Computed values

## Li3Co3CrO8 in C2/m
r²SCAN+U shifted to the HSE06 gap results
long-wavelength limit of the optical refractive index n∞: 2.40
ε∞: 5.77
RI at 589 nm: 2.48
long-wavelength birefringence: 0.499
Δn at 589 nm: 0.367
optical absorption edge at 1 μm⁻¹ (direct transitions only): 1.83 eV

## rhombohedral KGeSb in R3m, no. 160
r²SCAN+rVV10 shifted to the HSE06 gap results
long-wavelength limit of the optical refractive index n∞: 3.21
ε∞: 10.3
RI at 589 nm: 4.11
long-wavelength birefringence: 0.593
Δn at 589 nm: 1.492
optical absorption edge at 1 μm⁻¹ (direct transitions only): 1.45 eV

## monoclinic SrTeS2 in C2/c, no. 15
r²SCAN+rVV10 shifted to the HSE06 gap results
long-wavelength limit of the optical refractive index n∞: 2.72
ε∞: 7.40
RI at 589 nm: 2.96
long-wavelength birefringence: 0.931
Δn at 589 nm: 1.202
optical absorption edge at 1 μm⁻¹ (direct transitions only): 1.61 eV

## triclinic C17H15N5O2 in P1, no. 1
r²SCAN+rVV10 shifted to the HSE06 gap results
long-wavelength limit of the optical refractive index n∞: 1.88
ε∞: 3.55
RI at 589 nm: 1.98
long-wavelength birefringence: 0.439
Δn at 589 nm: 0.535
Vd: 10